Computed values

[r2SCAN+rVV10//rev-vdW-DF2] the reaction CH3CH* → CH3C* + H* on W(110) (remark: not checked against measurements): reaction energy relative to isolated adsorbed species, without coadsorbate interactions = -1.07 eV
[optB88-vdW//rev-vdW-DF2] elementary step cyclo-C6* → open-chain C6* over Al-terminated RuAl(100), chain-C6: a chain of bare carbon atoms, ring-C6: a ring of bare carbon atoms (remark: the same calculation in rev-vdW-DF2 missed its lab check): E_a from the adsorbed reactant = 0.23 eV
[r2SCAN+rVV10//rev-vdW-DF2] reaction cyclo[C(CH2)CCCHCH]* → CH2C(C)CHCHC* on Sc/Si-terminated ScSi(010) (axes c < a < b) (remark: not checked against measurements): reaction energy relative to isolated adsorbed species, without coadsorbate interactions = 0.53 eV
[r2SCAN+rVV10] bare (101) surface of anatase TiO₂, surface O atom (bonded to 2 Ti, and to Hf of the adsorbate; level with the adsorbate-free surface's top heavy atom; one of 2 alike) beside the adsorbed product of the step Hf(NMe2)4 → Hf(NMe2)3* + NMe2*, at a coverage of 0.86/nm² (remark: the product may have lower forms): minimum O–Ti bond length = 1.88 Å, O-Ti bond length (max) = 2.06 Å, distance from surface O to the bonded Hf atom of the adsorbate = 2.12 Å
[ωB97M-V/SMD//B3LYP-D4 with no outer waters] aqueous [TiCl(OH)4]⁻, trigonal bipyramidal, singlet: IAO partial charge of Ti = 1.47 e, Cl ligand charge (IAO) = -0.72 e, average net charge per OH⁻ ligand from IAO population analysis = -0.44 e, q_IAO(most positive H) = 0.408 e
[hybrid DFT (HSE06)] an adatom of Y on free-standing monolayer 2H-MoTe2 (remark: the spin is unsure; may be a broken-symmetry spin state; such sites, shapes and spins missed their lab check): N_↑ − N_↓ (q = 0) = 1 μB, N_↑ − N_↓ (q = -1) = 2 μB
[ωB97M-V//ωB97X-D3(BJ)] gas-phase dissociative ionization e⁻ + GeH2(OMe) → GeH2⁺ (as loosely held pieces) + OCH3 + 2 e⁻ (remark: not checked against measurements): 0 K thermochemical threshold energy = 11.25 eV
[PBEsol on r2SCAN geometries] B atom occupying an Ta site in amorphous Ta₄N₅, site average (remark: not checked against measurements; a learned potential made the glass; some hops don't start from their lowest state; sites were chosen for an easy hop of the host's atom): ΔE‡ for the hop into a neighboring Ta vacancy = 0.97 eV
[transition-state theory on rev-vdW-DF2//r2SCAN+rVV10] a-Si₃N₄ slab terminated by NH₂ (4.3 nm⁻²) and NH (4.3 nm⁻²), reaction N-H* + MoCl5 → N-MoCl4* + HCl at a full inhibitor layer of acetic acid (bound by AcOH + NH2* → C2H3O2* + NH3; 4.3 per nm²), at a gas pressure of 10 Pa, in a 1.16 nm² simulation cell (remark: not checked against measurements; a higher saddle may lie on the way; from a constrained structure, not a true saddle; its edge-sharing tetrahedra may be unusually reactive; one patch of a glass that a learned potential made; the by-product is still bonded; the slab has a lower form; with estimated vibrations): log10 of the backward rate constant (s⁻¹) at 400 °C = 9.1
[PBE0-D3(BJ)//ωB97X-D3(BJ)] electron-impact cracking of CrO₂Br gas to CrOBr⁺ + O + 2e⁻ (remark: not checked against measurements; a ground state's spin is unsure): 0 K thermochemical threshold energy = 13.36 eV
[optB88-vdW//rev-vdW-DF2] the reaction SiH2F2* → SiH2F* + F* on Si-terminated CoSi2(111) (remark: the same calculation in rev-vdW-DF2 missed its lab check): E_a from the adsorbed reactant = 0.93 eV, E_a,app (from the gas-phase reactant) = 0.65 eV
[r2SCAN on r2SCAN+rVV10 geometries] densified non-crystalline SiO₂, reaction Si-O + HF → Si-F + H-O of one molecule with one Si-O bond, average of 3 typical bonds (remark: barely checked against measurements; the glass is a bond-switching model; probably about 0.2 eV too low, to judge by coupled cluster on molecules; at some sites the attacked bond doesn't fully break): energy of the activated complex relative to the free gas and the bare glass = 1.20 eV, E_act with respect to the molecule's most favorable state next to the bond = 0.98 eV
[r2SCAN + SOC + Boltzmann transport with a constant mean free path] Pd₅MgP (P4/mmm), geometry optimized at the r²SCAN level (remark: not checked against measurements): three-axis-averaged transverse orbital Δρ/ρ(0) at Bℓ = 100 T nm (ℓ the mean free path) = 1.4 %, three-axis-averaged transverse orbital Δρ/ρ(0) at Bℓ = 1000 T nm (ℓ the mean free path) = 36 %, relative resistivity change from orbital motion in a longitudinal magnetic field, averaged over three axes at Bℓ = 100 T nm = 0.46 %, relative resistivity change from orbital motion in a longitudinal magnetic field, averaged over three axes at Bℓ = 1000 T nm = 9.7 %
[DFT (LDA)] baddeleyite-type (P21/c) ZrO₂ with Sc substituting 6.25% of the cations, dopant-compensating vacancies on 1.56% of the O sites and additional uncompensated vacancies on 3.12% of the O sites, fully relaxed, single Zr₃₀Sc₂O₆₁ SQS (remark: not checked against measurements): shortest lattice parameter of the pseudocubic cell = 5.091 Å, b_pc (a_pc ≤ b_pc ≤ c_pc) = 5.156 Å, longest pseudocubic lattice parameter = 5.240 Å
[rev-vdW-DF2] Rh(CO) adsorbed on Rh(211): net atoms-in-molecules (AIM) charge of the adsorbate = -0.22 e, Δφ on adsorption at 1.07 nm² per adsorbate = 0.34 eV, maximum harmonic vibrational wavenumber of the adsorbate = 1734 cm⁻¹
[DFT (r2SCAN)] S impurity at the coincidence interface of (111)-oriented Cu and (0001)-oriented Ti, interfacial solute density of one atom per 0.66 nm², 4:3 surface cells in coincidence at 30°, titanium layer strained by -0.6% and -0.6% (remark: this method missed its lab check; an idealized interface, with no sites tried inside the Ti; the conductor would break within itself first): ΔW_sep per solute atom (Rice-Wang), solute on the Cu fracture surface, negative for embrittlement = -0.93 eV, change in work of separation per unit area (solute on the Cu fracture surface) = -0.22 J m⁻²